| Crystal | Space group | Case | Functional | Result |
|---|---|---|---|---|
| BaHf6Ta2Sb4S24 | P-31m, No. 162 | - | r2SCAN | density ρ 4.35 g/cm³; energy relative to the most stable decomposition products 34 meV/atom; cohesive energy E_c 4.98 eV atom⁻¹ |
| Zn4Te5S | Pmmn, No. 59 | no spin | r2SCAN | density ρ 5.73 g/cm³; cohesive energy E_c 2.31 eV atom⁻¹; N(E_F) 0.07 per eV per atom |
| CaHf7S12 | Cmcm | - | r2SCAN | density ρ 6.52 g/cm³; energy relative to the most stable decomposition products 10 meV/atom; cohesive energy E_c 5.94 eV atom⁻¹; N(E_F) 0.45 per eV per atom |
| KNaNbSbO6 | R3, No. 146 | - | r2SCAN | density ρ 5.03 g/cm³; energy relative to the most stable decomposition products 39 meV/atom; cohesive energy E_c 5.04 eV atom⁻¹ |
| MgNiP2S6 | P21, No. 4 | - | r2SCAN+rVV10 | density ρ 2.85 g/cm³; energy relative to the most stable decomposition products 8 meV/atom; cohesive energy E_c 3.89 eV atom⁻¹ |
| Cs3PbLa4Ta5O21 | P1 | - | r2SCAN | density ρ 6.49 g/cm³; energy relative to the most stable decomposition products 66 meV/atom; cohesive energy E_c 6.60 eV atom⁻¹ |
| HfZn4P4 | P-3m1, No. 164 | - | r2SCAN+rVV10 | density ρ 5.66 g/cm³; cohesive energy E_c 3.50 eV atom⁻¹; N(E_F) 0.228 per eV per atom |
| Sr3SnSeS3 | Pm-3m, No. 221 | - | r2SCAN | density ρ 4.17 g/cm³; energy relative to the most stable decomposition products 54 meV/atom; cohesive energy E_c 4.41 eV atom⁻¹ |